r²SCAN+rVV10 predicts that the reaction HfCl4 → HfCl3* + Cl* at a full inhibitor layer of 1,3-dimethylimidazol-2-ylidene (bound by IMe → C5H7N2* + ½ H2; 3.4 per nm²), less one molecule per cell, on bare W(110) (1.48 nm² cell) (remark: not checked against measurements) has an E_TS relative to the separated reactants of -2.47 eV, a shift of the transition-state energy by the inhibitor, inhibited less uninhibited surface, each at its best site of 0.55 eV and a reaction energy to the adsorbed products, relative to the separated reactants of -2.63 eV.

ωB97M-V//r²SCAN+rVV10 predicts that the reaction O-[C4H12NSi]* + HfCl4 → O-HfCl3* + [C4H12NSi]Cl at a full inhibitor layer of bis(dimethylamino)dimethylsilane (bound by SiMe2(NMe2)2 + H* → SiC4H12N* + C2H7N; 3.1 per nm²) on a-Ta2O5 (4.7 OH/nm²) (1.27 nm² cell) (remark: not checked against measurements; one patch of a glass that a learned potential made; the slab has a lower form) has an E_TS relative to the separated reactants of 0.89 eV, an activation energy E_a referenced to the adsorbed state of 1.38 eV, a reaction energy to the adsorbed products, relative to the separated reactants of -0.29 eV and an overall reaction energy, separated reactants to separated products of 0.11 eV.

optB88-vdW//r²SCAN+rVV10 gives the reaction O-H* + MoO2Cl2 → O-MoO2Cl* + HCl at a full inhibitor layer of phenol (bound by phenol + OH* → C6H5O* + H2O; 3.6 per nm²) on a-Al2O3 (7.2 OH/nm²) (1.11 nm² cell) (remark: not checked against measurements; an unconfirmed saddle; one patch of a glass that a learned potential made; the slab has a lower form) an E_TS relative to the separated reactants of 0.29 eV and an activation energy E_a referenced to the adsorbed state of 0.98 eV.

r²SCAN+rVV10 predicts that the reaction HfCl4 → HfCl3* + Cl* at a full inhibitor layer of aniline (bound by aniline → C6H6N* + ½ H2; 2.6 per nm²), less one molecule per cell, on bare Mo(110) slab (1.54 nm² cell) (remark: not checked against measurements) has an E_TS relative to the separated reactants of -2.65 eV, an activation energy E_a referenced to the adsorbed state of 0.25 eV, a shift of the transition-state energy by the inhibitor, inhibited less uninhibited surface, each at its best site of 0.53 eV and a reaction energy to the adsorbed products, relative to the separated reactants of -3.02 eV.

rev-vdW-DF2//r²SCAN+rVV10 gives the reaction [C6H15O3Si]* + Hf(NMe2)4 → NMe2* + [C6H15O3Si]Hf(NMe2)3* (Hf(NMe2)4 = tetrakis(dimethylamido)hafnium) at a full inhibitor layer of trimethoxy(propyl)silane (bound by Si(nPr)(OMe)3 → SiC6H15O3* + ½ H2; 1.9 per nm²) on bare Ru(0001) slab (1.57 nm² cell) (remark: not checked against measurements; an unconfirmed saddle) an E_TS relative to the separated reactants of 1.43 eV and an activation energy E_a referenced to the adsorbed state of 2.07 eV.

r²SCAN on r²SCAN+rVV10 geometries gives the reaction C=C + H2O → C(OH)-CH of one molecule with one C=C bond in a-C:H (36 at.% H, C96H54) (at one 1.34 Å bond picked as typical, with the attacked C bonded to 1 H and 2 C, and the double bond's other C to 1 H and 2 C at angles of 119° and 121° to the bond) (remark: barely checked against measurements; the glass is a bond-switching model; probably about 0.2 eV too low, to judge by coupled cluster on molecules) a saddle-point energy (isolated molecule + pristine glass taken as zero) of 2.81 eV and an activation energy relative to the molecule's lowest-energy state next to the bond of 2.53 eV.

rev-vdW-DF2//r²SCAN+rVV10 gives the reaction O-H* + RuO4 → O-RuO3(OH)* at a full inhibitor layer of 1,2,4-triazole (bound by triazole + OH* → C2H2N3* + H2O; 3.4 per nm²), less one molecule per cell, on a-SiO2 (4.1 OH/nm²) (1.45 nm² cell) (remark: not checked against measurements; one patch of a glass that a learned potential made; the slab has a lower form) an E_TS relative to the separated reactants of 0.94 eV, an activation energy E_a referenced to the adsorbed state of 1.34 eV, a shift of the transition-state energy by the inhibitor, inhibited less uninhibited surface, each at its best site of 0.23 eV and a reaction energy to the adsorbed products, relative to the separated reactants of 0.85 eV.

optB88-vdW//r²SCAN+rVV10 predicts that the reaction Ru(tmm)(CO)3 → Ru(tmm)(CO)2* + CO (Ru(tmm)(CO)3 = tricarbonyl(trimethylenemethane)ruthenium) at a full inhibitor layer of benzoic acid (bound by PhCOOH + NH2* → C7H5O2* + NH3; 4.3 per nm²) on amorphous Si3N4 with 4.3 NH2 and 4.3 NH per nm² (1.16 nm² cell) (remark: not checked against measurements; from a constrained structure, not a true saddle; its edge-sharing tetrahedra may be unusually reactive; one patch of a glass that a learned potential made; the slab has a lower form) has an E_TS relative to the separated reactants of 4.55 eV, an activation energy E_a referenced to the adsorbed state of 5.23 eV and a shift of the transition-state energy by the inhibitor, inhibited less uninhibited surface, each at its best site of 3.85 eV.

r²SCAN+rVV10 predicts that the reaction [C2H3O2]* + Ru(EtCp)2 → EtCp* + [C2H3O2]Ru(EtCp)* (Ru(EtCp)2 = bis(ethylcyclopentadienyl)ruthenium) at a full inhibitor layer of acetic acid (bound by AcOH → C2H3O2* + ½ H2; 6.7 per nm²) on bare Cu(111) slab (1.48 nm² cell) (remark: not checked against measurements; a surface atom is drawn up, over an unknown barrier; from a constrained structure, not a true saddle) has an E_TS relative to the separated reactants of 4.16 eV and an activation energy E_a referenced to the adsorbed state of 4.67 eV.

HSE06-D3(BJ)//r²SCAN+rVV10 gives the reaction O-H* + Hf(NMe2)4 → O-Hf(NMe2)3* + HNMe2 (Hf(NMe2)4 = tetrakis(dimethylamido)hafnium) at a full inhibitor layer of butanethiol (bound by BuSH + OH* → C4H9S* + H2O; 3.0 per nm²), less one molecule per cell, on m-ZrO2(-111) hydroxylated with 4.5 bridging OH nm⁻² (1.33 nm² cell) (remark: not checked against measurements; an unconfirmed saddle) an E_TS relative to the separated reactants of -0.93 eV, an activation energy E_a referenced to the adsorbed state of 0.70 eV and a shift of the transition-state energy by the inhibitor, inhibited less uninhibited surface, each at its best site of 1.78 eV.

r²SCAN+rVV10 predicts that the reaction HfCl4 → HfCl3* + Cl* at a full inhibitor layer of acetylacetone (enol) (bound by Hacac → C5H7O2* + ½ H2; 3.4 per nm²) on bare TiN(100) (1.78 nm² cell) (remark: not checked against measurements; from a constrained structure, not a true saddle) has an E_TS relative to the separated reactants of 0.21 eV, an activation energy E_a referenced to the adsorbed state of 0.60 eV and a shift of the transition-state energy by the inhibitor, inhibited less uninhibited surface, each at its best site of 2.26 eV.

rev-vdW-DF2//r²SCAN+rVV10 gives the reaction O-[C5H13O2Si]* + MoO2Cl2 → O-MoOCl2(O[C5H13O2Si])* at a full inhibitor layer of trimethoxy(propyl)silane (bound by Si(nPr)(OMe)3 + H* → SiC5H13O2* + CH4O; 2.0 per nm²) on a-TiO2 (4.1 OH/nm²) (1.46 nm² cell) (remark: not checked against measurements; an unconfirmed saddle; one patch of a glass that a learned potential made) an E_TS relative to the separated reactants of 0.69 eV and an activation energy E_a referenced to the adsorbed state of 1.85 eV.

r²SCAN+rVV10 gives the reaction Zr-O + H2O → Zr-OH + H-O of one molecule with one Zr-O bond in Zr2Al2O7 in the amorphous state (at one 2.18 Å bond picked for a low transition state, with the attacked Zr bonded to 6 O, and the leaving O to 3 Zr at angles of 104° and 133° to the bond) (remark: barely checked against measurements; a learned potential made the glass; other bonds change too; probably about 0.2 eV too low, to judge by coupled cluster on molecules; the search is unsure in glasses with a metal; the attacked bond doesn't fully break; a higher saddle may lie on the way) a saddle-point energy (isolated molecule + pristine glass taken as zero) of -0.08 eV.

rev-vdW-DF2 on r²SCAN+rVV10 geometries predicts that the reaction Si-CH3 + H2 → Si-H + CH4 of one molecule with one Si-CH3 bond in hydrogenated amorphous silicon carbon nitride (SiCN:H) with 39 at.% H (model composition Si36N22C28H54) (mean over 3 typical bonds) (remark: barely checked against measurements; the glass is a bond-switching model; probably about 0.2 eV too low, to judge by coupled cluster on molecules) has a saddle-point energy (isolated molecule + pristine glass taken as zero) of 2.79 eV and an activation energy relative to the molecule's lowest-energy state next to the bond of 2.92 eV.

PBE0-D3(BJ) on r²SCAN+rVV10 geometries predicts that the reaction Si-O + H2O → Si-OH + H-O of one molecule with one Si-O bond in BPSG dielectric containing three boron and two phosphorus atoms per 14 silicon atoms (represented by Si28B6P4O75) (lowest found in a search over such bonds) (remark: barely checked against measurements; the glass is a bond-switching model; probably about 0.2 eV too low, to judge by coupled cluster on molecules; the molecule may have easier ways to react) has a saddle-point energy (isolated molecule + pristine glass taken as zero) of 0.42 eV.

ωB97M-V//r²SCAN+rVV10 predicts that the reaction O-H* + Hf(NMe2)4 → O-Hf(NMe2)3* + HNMe2 (Hf(NMe2)4 = tetrakis(dimethylamido)hafnium) at a full inhibitor layer of butylphosphonic acid (bound by BuPO3H2 + OH* → PC4H10O3* + H2O; 3.3 per nm²) on a-HfO2 (6.7 OH/nm²) (1.19 nm² cell) (remark: not checked against measurements; from a constrained structure, not a true saddle; one patch of a glass that a learned potential made) has an E_TS relative to the separated reactants of 1.02 eV, an activation energy E_a referenced to the adsorbed state of 1.89 eV and a shift of the transition-state energy by the inhibitor, inhibited less uninhibited surface, each at its best site of 3.15 eV.